{"compound": "FE PbTiO3 (tetragonal, P4mm, (001) orientation) between the Co-terminated faces of two CoAl(001) electrodes shorted together", "system": "16 cation planes thick, ending in TiO2 below and PbO above, CsCl-type CoAl strained to fit the film, abrupt single-domain model", "method": "PBEsol with a finer k-mesh on r2SCAN+rVV10 geometries", "remark": "not checked against measurements", "energy difference between polarization states (up minus down) [J m-2]": 0.36}
{"compound": "amorphous 3:2:1 indium-gallium-zinc oxide", "system": "Ga atom (bonded to 5 O at 1.87 to 2.21 Å), defect-free, quenched sample 4", "method": "r2SCAN with semicore states", "remark": "such values missed their lab check; a learned potential made the glass", "nuclear quadrupole coupling constant C_Q of ⁷¹Ga [MHz]": 19.1}
{"compound": "rhombohedral perovskite LaAlO3", "system": "Hf–vacancy defect pair (Hf(Al)–v(O)), in its lowest form at each charge", "method": "r2SCAN meta-GGA", "remark": "rough, as the host's stress is far from linear; not checked against measurements", "relaxation volume for q = -1, EF at the VBM [Å^3]": 13.1, "relaxation volume for q = -1, EF at the CBM [Å^3]": 14.0}
{"compound": "the aqueous cleavage of the Si-Si bond of SiH2F-SiH3 (a cluster model of silicon) by acid hydrolysis with H3O⁺", "system": "3 further explicit waters, etchant at 1 mol/L, associative path", "method": "r2SCAN-D4/SMD//B3LYP-D4", "remark": "this method missed its lab check; probably too high, as the hydronium must stay beside the bond", "effective activation Gibbs energy at 25 °C (maximum rise above the lowest preceding minimum, reactants included) [kJ/mol]": 144.2, "log10 of the pseudo-first-order Eyring rate constant per bond in s⁻¹ at 25 °C and 1 mol/L etchant": -12.5}
{"compound": "amorphous 1:3:6 indium-gallium-zinc oxide", "system": "In atom (bonded to 5 O; 3.01 Å from the defect) at an O vacancy (charge 0; the missing O was bonded to 3 In and 1 Zn; nearest metals In at 2.0 Å, Zn at 2.4 Å, In at 2.5 Å, In at 2.5 Å and In at 3.0 Å)", "method": "r2SCAN meta-GGA", "remark": "not checked against measurements; a learned potential made the glass; it may ionize in a larger cell; with the core hole its sign may differ", "In 1s binding energy shift in the initial-state approximation, relative to the In mean in the pristine film [eV]": -0.27, "initial-state contribution to the In 1s binding energy shift, referenced to the same atom with no defect present [eV]": -0.20}
{"compound": "non-crystalline In-Ga oxide of metal composition In:Ga = 2:1", "system": "O atom (neighbours In at 2.16 Å (which has 5 O), In at 2.18 Å (4 O), In at 2.27 Å (5 O), In at 2.30 Å (6 O); 2.48 Å from the defect) at an O vacancy holding one H (charge +1; as H on metal; the missing O was bonded to 2 In and 1 Ga; nearest metals In at 1.9 Å, Ga at 2.0 Å, In at 2.5 Å, In at 3.4 Å and In at 3.4 Å)", "method": "r2SCAN meta-GGA", "remark": "such values missed their lab check; a learned potential made the glass", "oxygen-17 quadrupolar coupling C_Q [MHz]": -1.90, "EFG tensor asymmetry": 0.57}
{"compound": "CH2CHC adsorbed on the Al/Cu-terminated (101) surface of θ-CuAl2", "method": "r2SCAN+rVV10//rev-vdW-DF2", "remark": "the same calculation in rev-vdW-DF2 missed its lab check", "formation energy with CH4(g) and H2(g) as reference states [eV]": 4.03}
{"compound": "OH-covered a-Ta2O5 with 4.7 OH nm⁻²", "system": "reaction O-H* + O-HfCl3* → (O)2HfCl2* + HCl (later ligand exchange; following O-H* + HfCl4 → O-HfCl3* + HCl; the grafted Hf is bonded to two O and one OH of the surface), 1.27 nm² cell", "method": "RPBE//r2SCAN+rVV10", "remark": "r2SCAN+rVV10 missed its lab check on barriers; may be largely strain; one patch of a glass that a learned potential made", "activation barrier, largest rise from a minimum to a saddle [eV]": 0.82, "reverse reaction barrier measured from an intermediate [eV]": 0.27, "overall energy barrier including desorption (largest rise from any state to a later one) [eV]": 0.82}
{"compound": "gaseous GaMe(OEt)", "system": "name: ethoxo(methyl)gallium", "method": "G0W0@ωB97X-D3(BJ)//ωB97X-D3(BJ)", "remark": "not checked against measurements", "binding energy of the occupied level numbered 7 from the HOMO, degenerate sets counted once [eV]": 13.5, "binding energy of the occupied level numbered 8 from the HOMO, degenerate sets counted once [eV]": 14.1, "binding energy of the occupied level numbered 9 from the HOMO, degenerate sets counted once [eV]": 14.3, "binding energy of the occupied level numbered 10 from the HOMO, degenerate sets counted once [eV]": 15.5, "binding energy of the occupied level numbered 11 from the HOMO, degenerate sets counted once [eV]": 16.1, "binding energy of the occupied level numbered 12 from the HOMO, degenerate sets counted once [eV]": 20.0}
{"compound": "Hf2Si2O5N2 in non-crystalline form", "system": "reaction Si-N + HBr → Si-Br + H-N of one molecule with one Si-N bond, at one 1.69 Å bond picked for a low transition state, with the attacked Si bonded to 3 O and 1 N, and the leaving N to 1 Si and 3 Hf at angles of 95°, 97° and 138° to the bond", "method": "r2SCAN on r2SCAN+rVV10 geometries", "remark": "the same calculation in r2SCAN+rVV10 missed its lab check on reaction energies; a learned potential made the glass; the search is unsure in glasses with a metal; the molecule splits at another bond first; the attacked bond doesn't fully break", "reaction energy ΔE referenced to the isolated molecule and the bare glass, negative if favorable [eV]": 0.49}
{"compound": "a single N adatom on bare InP(110)", "method": "DFT (PBEsol)", "remark": "the same calculation in r2SCAN+rVV10 missed its lab check on barriers; the adatom is metastable, as it's lower once it enters or rearranges the surface; it may sink or react before it hops", "minimum activation energy for surface diffusion by hopping [eV]": 1.228}
{"compound": "(101) surface of α-cristobalite SiO2 with 4.9 Q³ silanols/nm²", "system": "band of the bend of CH bonded to two C and Ru (the 6th highest in wavenumber of 8 such; one mode per cell) at the reacting site after the step Ru(chd)(CO)3 → Ru(chd)(CO)2* + CO (chd = 1,3-cyclohexadiene), 1.6 nm² cell", "method": "rev-vdW-DF2", "remark": "such values missed their lab check in r2SCAN+rVV10; the product may have lower forms", "ω_harm [cm⁻¹]": 943}
{"compound": "non-crystalline In-Ga oxide of metal composition In:Ga = 3:1", "system": "In atom (bonded to 6 O; 3.90 Å from the defect) at an O vacancy holding one H (charge +1; as H on metal; the missing O was bonded to 3 In and 1 Ga; nearest metals In at 2.1 Å, Ga at 2.2 Å, In at 2.2 Å, In at 2.5 Å and In at 3.4 Å)", "method": "HSE06 on r2SCAN geometries", "remark": "such values missed their lab check, which had only other elements; a learned potential made the glass; the sign means little, as η is near 1", "nuclear quadrupole interaction constant C_Q(¹¹⁵In) [MHz]": -197}
{"compound": "gas-phase protolysis MgCp2 + CH3OH → Mg(CH3O)Cp + CpH", "method": "r2SCAN-D4//ωB97X-D3(BJ)", "enthalpy change from reactants to products at 298 K [kJ/mol]": 42.2}
{"compound": "Cp adsorbed on Ir(111) precovered with 3.9 N per nm²", "system": "1.03 nm² cell", "method": "rev-vdW-DF2", "total net Bader charge summed over the adsorbate atoms [e]": 0.02, "ΔΦ_ads [eV]": -1.04, "highest harmonic wavenumber of the adsorbate [cm⁻¹]": 3114}
{"compound": "gaseous Mg(C11H25N2Si)2 (C11H25N2Si has SMILES CC(C)[N-][Si](C)(C)CN1CCCCC1)", "system": "from the crystal with space group P21/c, 4 formula units per primitive cell", "method": "rev-vdW-DF2", "dipole moment [D]": 4.00, "average length of the Mg–N bonds [Å]": 2.124}